Simulation summary

trigonal Cu₅Pt (space group P3̄m1) by MACE-MPA-0 (machine-learned potential) -> formation energy 0.0 eV atom⁻¹
trigonal Cd₂AsCl (space group P3m1) by DFT (PBEsol) (remark: without LO-TO splitting) -> top zone-centre optical mode 221 cm^-1